Simulation summary

We ran TASK on r2SCAN geometries on GaN (P63mc) with Y on 6.25% of the Ga sites (2.7×10²¹ cm⁻³) (periodic array of neutral dopants, at the undoped r2SCAN lattice, no spin-orbit coupling) (remark: not checked against measurements) and found that its mean E − E_VBM of the Y d level in the CB is 6.57 eV, its conduction-band Y d-level bottom (VBM set to zero) is 5.59 eV, its E_max(Y d level in CB) − E_v is 7.70 eV, its electron occupancy of the resonant Y d level in the CB is 0.0 % and its fraction of the conduction-band Y d level localized on Y is 36 %.